## clean amorphous Al$_{2}$O$_{3}$, MoO2Cl2 adsorbed on a full inhibitor layer of (dimethylamino)trimethylsilane (bound by SiMe3(NMe2) → SiC4H12N* + CH3*; 0.9 per nm²), 1.11 nm² periodic slab, gas held at 10 Pa
transition-state theory on HSE06-D3(BJ)//r2SCAN+rVV10 results
remark: not checked against measurements; one patch of a glass that a learned potential made; with estimated vibrations
log10(equilibrium coverage) of the molecularly adsorbed species at 400 °C, as a fraction of sites and with reactions neglected: -3.2

## amorphous Si$_{3}$N$_{4}$ with 4.3×10¹⁴ cm⁻² NH$_{2}$ and 4.3×10¹⁴ cm⁻² NH, MoCl5 adsorbed, 1.16 nm² periodic slab, gas held at 10 Pa
transition-state theory on rev-vdW-DF2//r2SCAN+rVV10 results
remark: not checked against measurements; includes a surface proton's move; one patch of a glass that a learned potential made; the slab has a lower form
log10(equilibrium coverage) of the molecularly adsorbed species at 250 °C, as a fraction of sites and with reactions neglected: 0.0

## amorphous SiO$_{2}$ with 4.1×10¹⁴ OH/cm², pinacolborane adsorbed, 1.45 nm² periodic slab, gas held at 10 Pa
transition-state theory on HSE06-D3(BJ)//r2SCAN+rVV10 results
remark: not checked against measurements; one patch of a glass that a learned potential made; the slab has a lower form
log10(equilibrium coverage) of the molecularly adsorbed species at 250 °C, as a fraction of sites and with reactions neglected: -3.7

## bare (110) face of tungsten, MoOCl4 adsorbed on a full inhibitor layer of acetylacetone (enol) (bound by Hacac → C5H7O2* + ½ H2; 2.7 per nm²), less one molecule per cell,, 1.48 nm² periodic slab, gas held at 10 Pa
transition-state theory on optB88-vdW//r2SCAN+rVV10 results
remark: not checked against measurements; with estimated vibrations
log10(equilibrium coverage) of the molecularly adsorbed species at 400 °C, as a fraction of sites and with reactions neglected: 0.0

## bare (0001) face of ruthenium, tetrakis(ethylmethylamido)hafnium adsorbed on a full inhibitor layer of butanethiol (bound by BuSH → C4H9S* + ½ H2; 5.7 per nm²), less one molecule per cell,, 1.57 nm² periodic slab, gas held at 10 Pa
transition-state theory on optB88-vdW//r2SCAN+rVV10 results
remark: not checked against measurements; with estimated vibrations
log10(equilibrium coverage) of the molecularly adsorbed species at 250 °C, as a fraction of sites and with reactions neglected: -7.8

## bare (111) face of copper, HfCl4 adsorbed, 0.88 nm² periodic slab, gas held at 10 Pa
transition-state theory on optB88-vdW//r2SCAN+rVV10 results
remark: not checked against measurements
log10(equilibrium coverage) of the molecularly adsorbed species at 250 °C, as a fraction of sites and with reactions neglected: -5.9

## amorphous HfO$_{2}$ with 6.7×10¹⁴ OH/cm², dichlorobis(cyclopentadienyl)hafnium adsorbed on a full inhibitor layer of bis(dimethylamino)dimethylsilane (bound by SiMe2(NMe2)2 + H* → SiC4H12N* + C2H7N; 1.7 per nm²), less one molecule per cell,, 1.19 nm² periodic slab, gas held at 10 Pa
transition-state theory on HSE06-D3(BJ)//r2SCAN+rVV10 results
remark: not checked against measurements; one patch of a glass that a learned potential made; with estimated vibrations
log10(equilibrium coverage) of the molecularly adsorbed species at 250 °C, as a fraction of sites and with reactions neglected: -0.1

## amorphous Ta$_{2}$O$_{5}$ with 4.7×10¹⁴ OH/cm², tetrakis(tert-butoxo)hafnium adsorbed, 1.27 nm² periodic slab, gas held at 10 Pa
transition-state theory on rev-vdW-DF2//r2SCAN+rVV10 results
remark: not checked against measurements; crowded by its periodic images; one patch of a glass that a learned potential made; the slab has a lower form
log10(equilibrium coverage) of the molecularly adsorbed species at 250 °C, as a fraction of sites and with reactions neglected: -0.2

## bare TiN(100) surface, bis(tert-butylimido)bis(dimethylamido)molybdenum adsorbed on a full inhibitor layer of 3-hexyne (bound by hexyne → C6H9* + ½ H2; 2.8 per nm²), less one molecule per cell,, 1.78 nm² periodic slab, gas held at 10 Pa
transition-state theory on rev-vdW-DF2//r2SCAN+rVV10 results
remark: not checked against measurements; with estimated vibrations
log10(equilibrium coverage) of the molecularly adsorbed species at 250 °C, as a fraction of sites and with reactions neglected: -8.0

## Cu$_{2}$O(100) surface bearing 5.6 bridging OH groups per nm², representing the native oxide of copper, bis(ethylcyclopentadienyl)ruthenium adsorbed on a full inhibitor layer of acetic acid (bound by AcOH + OH* → C2H3O2* + H2O; 5.6 per nm²), less one molecule per cell,, 1.43 nm² periodic slab, gas held at 10 Pa
transition-state theory on r2SCAN+rVV10 results
remark: not checked against measurements; with estimated vibrations
log10(equilibrium coverage) of the molecularly adsorbed species at 250 °C, as a fraction of sites and with reactions neglected: -8.1

## bare (110) face of molybdenum, tetrakis(dimethylamido)hafnium adsorbed on a full inhibitor layer of aniline (bound by aniline → C6H6N* + ½ H2; 2.6 per nm²), 1.54 nm² periodic slab, gas held at 10 Pa
transition-state theory on optB88-vdW//r2SCAN+rVV10 results
remark: not checked against measurements; with estimated vibrations
log10(equilibrium coverage) of the molecularly adsorbed species at 250 °C, as a fraction of sites and with reactions neglected: -6.1

## bare Co(0001), MoCl5 adsorbed on a full inhibitor layer of acetic acid (bound by AcOH → C2H3O2* + ½ H2; 6.8 per nm²), less one molecule per cell,, 1.47 nm² cell, gas at 10 Pa
transition-state theory on r2SCAN+rVV10 results
remark: not checked against measurements; it binds more strongly between the inhibitors; the adsorbed precursor is ionized, so this holds only at about one per cell; with estimated vibrations
log10(equilibrium coverage) of the molecularly adsorbed species at 400 °C, as a fraction of sites and with reactions neglected: -0.1